CH2NH2 dissociation into CH2 and NH2 on the Si-terminated (011) surface of IrSi (lattice axes b < a < c) by RPBE//rev-vdW-DF2 -> activation energy from the adsorbed reactant 0.70 eV
reaction Ru(C6H6)(chd)* → Ru(cyclo[CCHCHCHCHCH])(chd)* + H* on Ru(0001) precovered with 7.5 H per nm², 1.59 nm² cell, chd: 1,3-cyclohexadiene by RPBE//rev-vdW-DF2 (remark: the reactant is unbound in this method, so this means little) -> activation energy from the adsorbed reactant 0.58 eV
SiCl2N(C(CH3)(NCH3))(CH3)* → Me-amd* + SiCl2* on the Ni/Si-terminated NiSi(111) surface, Me-amd: N,N'-dimethylacetamidinate by RPBE//rev-vdW-DF2 -> activation energy from the adsorbed reactant 0.51 eV
Ir(C2H5)F5* → IrF5* + C2H5* on Ir(111) by optB88-vdW//rev-vdW-DF2 (remark: the same calculation in rev-vdW-DF2 missed its lab check; only an estimate, as no saddle converged) -> activation energy from the adsorbed reactant 1.55 eV
reaction Mo((CH3)3CN)2Cl* → Mo((CH3)3CN)Cl* + (CH3)3CN* on Mo(110) by r2SCAN+rVV10//rev-vdW-DF2 (remark: the same calculation in rev-vdW-DF2 missed its lab check; the saddle has no imaginary mode on a rigid slab) -> activation energy from the adsorbed reactant 0.13 eV
the reaction RhO(chd)* → Rh(chd)* + O* on Rh(111), chd: 1,3-cyclohexadiene by optB88-vdW//rev-vdW-DF2 (remark: the same calculation in rev-vdW-DF2 missed its lab check) -> activation energy from the adsorbed reactant 0.08 eV
reaction WHCp2* → WCp2* + H* on W(110) by RPBE//rev-vdW-DF2 -> activation energy from the adsorbed reactant 0.25 eV
reaction SiCl2OH* → SiCl2* + OH* on Ru/Si-terminated CsCl-type RuSi(110) by RPBE//rev-vdW-DF2 -> activation energy from the adsorbed reactant 0.95 eV